We ran r²SCAN on tetragonal Cs₃Pu₂O₇ (I4/mmm) and found that its sizes of spin moments (with spin-orbit coupling, Pu) is 2.23 μB.
We ran r2SCAN+U on tetragonal PbVO₃ and found that its sizes of spin moments (with spin-orbit coupling, V) is 0.71 μB.
When K2PuS3 (C2/m) is calculated with r2SCAN+rVV10, the sizes of spin moments (with spin-orbit coupling, Pu) is 3.85 μB and the net spin moment (with spin-orbit coupling) is 3.86 μB per formula unit.
When Na3BiPu2Se6 (C2/m) is calculated with r2SCAN+rVV10, the sizes of spin moments (with spin-orbit coupling, Pu) is 4.65 μB.
We ran r2SCAN+rVV10 on cubic Tl₂RhBr₆ (Fm3̄m) and found that its sizes of spin moments (with spin-orbit coupling, Rh) is 0.38 μB and its net spin moment (with spin-orbit coupling) is 0.85 μB per formula unit.
We ran r²SCAN on orthorhombic Mo₂CoIr₅ (Amm2) and found that its sizes of spin moments (with spin-orbit coupling, Co) is 1.70 μB.
We ran r2SCAN+rVV10 on Sr3US7 (Imm2) and found that its sizes of spin moments (with spin-orbit coupling, U) is 1.71 μB and its net spin moment (with spin-orbit coupling) is 1.87 μB per formula unit.
When rhombohedral K₃Pu₃SnSe₈ (R3̄m) is calculated with r2SCAN+rVV10, the sizes of spin moments (with spin-orbit coupling, Pu) is 4.52 μB and the net spin moment (with spin-orbit coupling) is 14.00 μB per formula unit.
We ran r2SCAN+rVV10 on monoclinic K₂AcUSe₄ (P2/m) and found that its sizes of spin moments (with spin-orbit coupling, U) is 2.57 μB and its net spin moment (with spin-orbit coupling) is 2.89 μB per formula unit.
We ran r²SCAN on orthorhombic Fe₃Ta₂S₈ (Pbam) and found that its sizes of spin moments (with spin-orbit coupling, Ta) is 0.16 μB and its net spin moment (with spin-orbit coupling) is 6.00 μB per formula unit.
When tetragonal Zr₂CrIr₂CuAl₂ (P4̄m2) is calculated with r²SCAN, the sizes of spin moments (with spin-orbit coupling, Cr) is 3.19 μB and the net spin moment (with spin-orbit coupling) is 3.00 μB per formula unit.
When cubic MgCoIrSn (F4̄3m) is calculated with r²SCAN, the sizes of spin moments (with spin-orbit coupling, Co) is 1.45 μB.
We ran r2SCAN+rVV10 on monoclinic Cs₂BaNpSe₄ (P2/m) and found that its sizes of spin moments (with spin-orbit coupling, Np) is 2.92 μB and its net spin moment (with spin-orbit coupling) is 2.88 μB per formula unit.
We ran r2SCAN+U on monoclinic Na₂LaPuO₆ (P2₁/c) and found that its sizes of spin moments (with spin-orbit coupling, Pu) is 1.15 μB.
We ran r2SCAN+U on monoclinic Li₃Ni₂PtO₆ (C2/m) and found that its sizes of spin moments (with spin-orbit coupling, Ni) is 1.58 μB, its sizes of spin moments (with spin-orbit coupling, Pt) is 0.17 μB and its net spin moment (with spin-orbit coupling) is 3.07 μB per formula unit.
When cubic MnRuRhSb (F4̄3m) is calculated with r²SCAN, the sizes of spin moments (with spin-orbit coupling, Mn) is 3.92 μB, the sizes of spin moments (with spin-orbit coupling, Ru) is 0.53 μB, the sizes of spin moments (with spin-orbit coupling, Rh) is 0.53 μB and the net spin moment (with spin-orbit coupling) is 5.01 μB per formula unit.
When tetragonal Co₄Ir₅ (I4/mmm) is calculated with r²SCAN, the sizes of spin moments (with spin-orbit coupling, Co) is 1.96 μB.
When hexagonal SrHgRuO₅ (P6₃/m) is calculated with r²SCAN, the sizes of spin moments (with spin-orbit coupling, Ru) is 0.84 μB.
We ran r2SCAN+rVV10 on monoclinic K₂SrNpSe₄ (P2/m) and found that its sizes of spin moments (with spin-orbit coupling, Np) is 2.90 μB.
When RbPuMo2O8 (P-3m1) is calculated with r²SCAN, the sizes of spin moments (with spin-orbit coupling, Pu) is 4.16 μB and the net spin moment (with spin-orbit coupling) is 4.87 μB per formula unit.
We ran r²SCAN on tetragonal Ba₃Yb₂O₅Cl₂ (I4/mmm) and found that its sizes of spin moments (with spin-orbit coupling, Yb) is 0.85 μB.
When orthorhombic RbRuOsO₆ (Imma) is calculated with r²SCAN, the sizes of spin moments (with spin-orbit coupling, Ru) is 1.14 μB and the sizes of spin moments (with spin-orbit coupling, Os) is 0.45 μB.
When monoclinic LiMn₅I₁₂ (C2/m) is calculated with r2SCAN+U+rVV10, the sizes of spin moments (with spin-orbit coupling, Mn) is 4.58 μB and the net spin moment (with spin-orbit coupling) is 24.08 μB per formula unit.
We ran r²SCAN on tetragonal Mn₂CoIr₉ (P4/mmm) and found that its sizes of spin moments (with spin-orbit coupling, Mn) is 3.41 μB and its sizes of spin moments (with spin-orbit coupling, Co) is 1.94 μB.